Calculated properties

GeSi₃ (space group P-4m2) (+1.5% isotropic strain within the (001) plane) was studied in Tersoff (force field), where its strain energy per atom equals 4.144 meV per atom and its mean in-plane stress σ_∥ (positive = tensile) equals 2.122 GPa.

Within SevenNet-0 (machine-learned potential), Cr2AlB (space group P63/mmc) (-1.6% uniaxial strain along [11-20]) is found to have a strain energy per atom of 1.117 meV per atom and a σ (uniaxial, tension positive) of -2.067 GPa.

Within PBEsol, wurtzite BeS (space group P6₃mc) (biaxially strained by +2% in the (0001) plane, cell otherwise fixed) is found to have a strain energy per atom of 8.264 meV per atom and a mean in-plane stress σ_∥ (positive = tensile) of 4.559 GPa.

Within PBEsol, Ag2HgGeSe2Te2 (space group Fmm2) (-3% uniaxial strain along [100]) is found to have a strain energy per atom of 2.835 meV per atom and a σ (uniaxial, tension positive) of -1.072 GPa.

wurtzite BeO (+1% isotropic strain within the (10-10) plane) was studied in r²SCAN+D3(BJ), where its strain energy per atom equals 1.900 meV per atom and its mean in-plane stress σ_∥ (positive = tensile) equals 5.029 GPa.

Within rSCAN, Li₂RbCsI₄ (space group Imm2) (-2% isotropic strain within the (100) plane) is found to have a strain energy per atom of 2.470 meV per atom and a mean in-plane stress σ_∥ (positive = tensile) of -0.473 GPa.

α-cristobalite SiO₂ (uniaxial strain ∥ [001]: +3%) was studied in non-SCC DFTB (tight binding), where its strain energy per atom equals 1.449 meV per atom and its σ (uniaxial, tension positive) equals 1.161 GPa.

Within vdW-DF2, wurtzite CdSe (space group P6₃mc) (-1.5% isotropic strain within the (11-20) plane) is found to have a strain energy per atom of 2.703 meV per atom and a mean in-plane stress σ_∥ (positive = tensile) of -0.792 GPa.

Within MACE-MPA-0+D3(BJ) (machine-learned potential), AlRhF6 (space group R-3) (-3% uniaxial strain along [1-100]) is found to have a strain energy per atom of 1.972 meV per atom and a σ (uniaxial, tension positive) of -1.846 GPa.

Within optPBE-vdW, TeSe₂ (space group C2) (uniaxial strain ∥ [010]: -0.8%) (remark: doubtful: it relaxed to a cell whose proportions differ from the given one's by over 8%) is found to have a strain energy per atom of 0.137 meV per atom and a σ (uniaxial, tension positive) of -0.136 GPa.

GaS (space group Pnnm) (uniaxial strain ∥ [100]: +2%) was studied in PBEsol, where its strain energy per atom equals 0.086 meV per atom and its σ (uniaxial, tension positive) equals 0.066 GPa.

ScK₂RbCl₆ (space group R-3) (uniaxial strain ∥ [11-20]: +0.5%) was studied in PBEsol, where its strain energy per atom equals 0.044 meV per atom and its σ (uniaxial, tension positive) equals 0.091 GPa.